Calculated properties

## Sb2S3(101)/SrTiO3(100), fit 3
r2SCAN+rVV10 with HSE06 band edges results
valence band offset of Sb2S3 with respect to SrTiO3: 2.15 eV
conduction band offset of Sb2S3 with respect to SrTiO3: 0.600 eV

## YScO3(001)/NaMgF3(001), fit 2
r2SCAN+rVV10 with HSE06 band edges results
valence band offset of YScO3 with respect to NaMgF3: 3.53 eV
conduction band offset of YScO3 with respect to NaMgF3: 0.226 eV

## BaSb2O6(10-12)/ZnO(11-20)
r2SCAN+rVV10 with HSE06 band edges results
valence band offset of BaSb2O6 with respect to ZnO: -1.66 eV
conduction band offset of BaSb2O6 with respect to ZnO: 0.682 eV

## CaMg2As2(0001)/Bi2Se3(0001)
r2SCAN+rVV10 with HSE06 band edges results
valence band offset of CaMg2As2 with respect to Bi2Se3: 1.43 eV
conduction band offset of CaMg2As2 with respect to Bi2Se3: 3.05 eV

## tetragonal PbTiO3(100)/BiOI(001)
r2SCAN+rVV10 with HSE06 band edges results
valence band offset of PbTiO3 with respect to BiOI: 1.55 eV
conduction band offset of PbTiO3 with respect to BiOI: 2.39 eV

## KCl(100)/AlAs(110)
r2SCAN+rVV10 with HSE06 band edges results
valence band offset of KCl with respect to AlAs: -3.18 eV
conduction band offset of KCl with respect to AlAs: 1.43 eV

## P-3m1 BaMg2As2(0001) on Fm-3m BaF2(111), fit 2
r2SCAN+rVV10 with HSE06 band edges results
valence band offset of BaMg2As2 with respect to BaF2: 5.82 eV
conduction band offset of BaMg2As2 with respect to BaF2: -1.44 eV

## F-43m ZnTe(111)B on R-3c Al2O3(0001), fit 2
r2SCAN+rVV10 with HSE06 band edges results
valence band offset of ZnTe with respect to Al2O3: 2.52 eV
conduction band offset of ZnTe with respect to Al2O3: -3.64 eV

## KErS2(0001)/YF3(101)
r2SCAN+rVV10 with HSE06 band edges results
remark: 4f levels left out
valence band offset of KErS2 with respect to YF3: 7.90 eV
conduction band offset of KErS2 with respect to YF3: 0.786 eV

## PbSe(111)/BaSe3(100)
r2SCAN+rVV10 with HSE06 band edges results
valence band offset of PbSe with respect to BaSe3: 0.770 eV
conduction band offset of PbSe with respect to BaSe3: -0.776 eV

## RuS2(100)/NiO(100)
r2SCAN+rVV10 with HSE06 band edges results
valence band offset of RuS2 with respect to NiO: -0.135 eV
conduction band offset of RuS2 with respect to NiO: -3.01 eV

## Dy2O2Te(103)/AlInAs2(112) [zincblende (110)]
r2SCAN+rVV10 with HSE06 band edges results
remark: 4f levels left out
valence band offset of Dy2O2Te with respect to AlInAs2: -0.299 eV
conduction band offset of Dy2O2Te with respect to AlInAs2: -0.0296 eV

## InGaO3(10-12)/CaO2(001)
r2SCAN+rVV10 with HSE06 band edges results
valence band offset of InGaO3 with respect to CaO2: -1.29 eV
conduction band offset of InGaO3 with respect to CaO2: -3.11 eV

## C2/c PrNbO4(010) on P-4m2 Ga2AsP(100) [zincblende (110)], fit 3
r2SCAN+rVV10 with HSE06 band edges results
remark: 4f levels left out
valence band offset of PrNbO4 with respect to Ga2AsP: -3.81 eV
conduction band offset of PrNbO4 with respect to Ga2AsP: -0.326 eV

## perovskite CaSnO3(100)/SiC(110) [F-43m]
r2SCAN+rVV10 with HSE06 band edges results
valence band offset of CaSnO3 with respect to SiC: -2.41 eV
conduction band offset of CaSnO3 with respect to SiC: -0.423 eV

## Mg2GeO4(110)/ZnAl2O4(110)
r2SCAN+rVV10 with HSE06 band edges results
valence band offset of Mg2GeO4 with respect to ZnAl2O4: -0.791 eV
conduction band offset of Mg2GeO4 with respect to ZnAl2O4: -1.58 eV